| formula | space group | case | method | remark | result |
|---|---|---|---|---|---|
| diamond cubic Si | Fd-3m | Sn on Si's site next to interstitial Co, charge +1, spin 1, about C2v symmetry, nucleus: Sn with 4 Si at 2.52 to 2.57 Å and 1 Co at 2.85 Å, part of the defect, 2.85 Å from the atom with the most spin | DD-PBE0 on HSE06 geometries | rough, as it's sensitive to the k-mesh; the isotropic part lacks core polarization | isotropic component of the tin-119 hyperfine tensor -37.0 MHz; axial component b of the tin-119 hyperfine tensor (A∥ = A_iso + 2b) -0.45 MHz |
| Mo(110) with no preadsorbed species | - | gain peak (mostly the N-C stretch of CH3 bonded to N) in the infrared difference spectrum (after less before, reacting groups only, field normal to the surface, 20 cm-1 line width) of the step NMe2* → MeN=CH2* + H* (earlier: NMe2 is adsorbed alone), 1.1 nm² cell | r2SCAN+rVV10 | such values missed their lab check in r2SCAN+rVV10; the product may have lower forms | band position (harmonic approximation) 1144 cm⁻¹ |
| CdTe | F-43m | in compression along [111], other stresses relaxed | r2SCAN meta-GGA | past the first instability in r2SCAN | d(Cd–Te) of the most stretched bond at compressive strain εc = 26% 2.881 Å; d(Cd–Te) of the most stretched bond at compressive strain εc = 28% 2.897 Å; d(Cd–Te) of the most stretched bond at compressive strain εc = 30% 2.917 Å |
| alpha-cristobalite SiO₂(101) with mixed OSiMe3/OH termination (2.4 and 2.4 groups/nm², respectively) | - | band of the antisymmetric deformation of CH3 bonded to Si (6 modes per cell) at the reacting site after the step O-H* + HfCl4 → O-HfCl3* + HCl, 1.6 nm² cell | rev-vdW-DF2 | not checked against measurements; one of several forms of this termination; the product may have lower forms | infrared band strength per cell for out-of-plane polarisation 4.4 km/mol |
| BH₃ on Rh(211) with 1.7 hfac nm⁻² preadsorbed | - | 1.78 nm² cell, hfac: hexafluoroacetylacetonate | optB88-vdW//rev-vdW-DF2 | the same calculation in rev-vdW-DF2 missed its lab check on clean surfaces; the layer has a lower arrangement that the search missed; the search may have missed a lower arrangement of the layer; the clean surface's cell may differ in width | adsorption energy relative to that on the clean surface (positive = destabilized) 0.03 eV |
| cubic SrTiO₃ (Pm-3m) containing 2.1×10²¹ cm⁻³ substitutional Mo on Ti sites (12.5% site fraction) | - | periodic array of neutral dopants, at the undoped r2SCAN lattice, no spin-orbit coupling | HSE06 on r2SCAN geometries | not checked against measurements; its carriers are neither clearly free nor bound; the conduction band edge is ill-defined | energy change from undoped to doped crystal for the lowest majority-spin sublevel of the conduction band minimum -1.524 eV; spectral weight of the lowest sublevel of the split conduction band edge (majority spin) 14 %; doping-induced shift of the second-lowest majority-spin CBM sublevel -1.266 eV; spectral weight of the second-lowest component of the split conduction band edge, spin majority 15 %; majority-spin doping-induced shift of the third-lowest split conduction band edge level -0.788 eV; spectral weight of the third-lowest CBM-derived level (majority spin) 18 % |
| substitutional Na on the W site in amorphous W₅₀Si₂₀N₃₀ | - | mean over sites | RPBE on r2SCAN geometries | not checked against measurements; a learned potential made the glass | E_sub with μ_Na and μ_W set to the bulk elements 1.50 eV |
| P-3m1 HfS₂ doped with 6.2×10^20 cm^-3 Ta on Hf sites (4.17% substitution) | - | bulk layered crystal, periodic array of neutral dopants, at the undoped r2SCAN+rVV10 lattice, site symmetry -3m, no spin-orbit coupling | r2SCAN on r2SCAN+rVV10 geometries | not checked against measurements; another form is close in energy, and other methods may prefer it; its carriers are neither clearly free nor bound | mean position of the majority-spin Ta d resonance in the conduction band with respect to the valence band top 1.50 eV; bottom of the majority-spin Ta d level in the conduction band, above the valence band edge 1.32 eV; E_top(majority-spin Ta d, CB) − E_VBM 1.53 eV; occupancy of the Ta d level in the conduction band, majority spin 1.0 %; localization on Ta of the majority-spin Ta d level in the CB 40 % |
| amorphous Ga-Zn-O with Ga:Zn = 1:2 | - | Zn atom (bonded to 4 O; 2.09 Å from the defect) at an O vacancy (charge +2; the missing O was bonded to 2 Ga and 2 Zn; nearest metals Zn at 2.1 Å, Ga at 2.2 Å, Ga at 2.5 Å, Zn at 2.6 Å and Zn at 3.1 Å) | r2SCAN meta-GGA | not checked against measurements; a learned potential made the glass; includes a lasting rearrangement of the glass; without the cell's charged background, about 0.2 eV higher per unit of positive charge; with the core hole its sign may differ | ΔEB(Zn 1s, initial state) with respect to the pristine-film Zn average 0.00 eV; initial-state zinc 1s core-electron binding energy minus that of the same atom without the defect -0.17 eV |
| vanadium disilicide | P6₂22 | helium interstitial (Heᵢ), another low site, He next to 2 V and 2 Si, 1.50 Å from the nearest ideal Si site | RPBE on rescaled r2SCAN geometries | not checked against measurements | E − E_ref (no ZPE, ref. = most stable site in r2SCAN, with He adjacent to 1 V + 2 Si) 0.07 eV |
| platinum dialuminide | Fm3̄m | osmium diffusing by the vacancy mechanism, on Al's site, paired with a vacancy of Al | PBEsol on r2SCAN geometries | not checked against measurements | solute–vacancy binding enthalpy at 0 K (positive when the pair is bound) 0.88 eV |
| amorphous In-Ga-Zn oxide (In:Ga:Zn = 5:1:6) | - | H atom (neighbours Zn at 1.61 Å (which has 3 O), Zn at 1.76 Å (3 O); nearest O at 2.71 and 2.79 Å) at an O vacancy holding two H (charge 0; as two H on metals; the missing O was bonded to 1 In and 2 Zn; nearest metals Zn at 1.9 Å, In at 2.1 Å, Zn at 2.1 Å, Zn at 2.8 Å and Zn at 3.0 Å) | r2SCAN meta-GGA | such values missed their lab check, which had only other elements; a learned potential made the glass; includes a lasting rearrangement of the glass | ²H quadrupolar coupling constant (C_Q) 0.084 MHz; electric-field-gradient (EFG) asymmetry η 0.08 |